DFT results

Within SevenNet-0 (machine-learned potential), CaNi3 [R-3m] is found to have a heat of formation of -0.08 eV/atom.
Within GGA-PBEsol, BeCdSeTe [Cc] is found to have a heat of formation of -0.49 eV/atom.
AlInScMg [Pmmm] was studied in HSE, where its heat of formation equals -0.38 eV/atom.
Within RPA@r2SCAN, YAl3N4 [I-42m] is found to have a heat of formation of -1.43 eV/atom.
Ti2Co3Al [R-3m] was studied in RPA@r2SCAN, where its heat of formation equals -0.32 eV/atom.
Within GGA-PBEsol, magnesium metaphosphate (MgP2O6) [P-31m] is found to have a heat of formation of -2.38 eV/atom.
Within GGA-PBEsol, Cu2InBTe3Se [P1] is found to have a heat of formation of -0.05 eV/atom.
Ga3InO6 [Cm] was studied in GGA-PBEsol, where its heat of formation equals -1.84 eV/atom.